Calculated properties

Within HSE06 on r²SCAN geometries, an H on metal at interstitial H (charge -1) in amorphous multicomponent oxide with In, Ga and Zn cations in a mole ratio of 3:1:1 (remark: such values missed their lab check, which had only other elements; a learned potential made the glass; some sites aren't minima in HSE06; some sites include a lasting rearrangement of the glass; most sites probably have a lower form) is found to have a ²H quadrupole coupling e²qQ/h (C_Q), average magnitude over 32 sites of 0.055 MHz, a lowest absolute value of C_Q(²H) across 32 sites of 0.028 MHz, an upper end of the range of ²H C_Q magnitudes at 32 sites of 0.106 MHz, a ²H NQCC (C_Q) magnitude scatter (1σ, N = 32 sites) of 0.017 MHz, a size of the quadrupole coupling C_Q of ²H, mean over the 14 sites where it's bonded to 2 In of 0.046 MHz and a ²H NQCC magnitude abs(C_Q), averaged over the 4 sites where it is bonded to 1 In and 1 Ga of 0.072 MHz.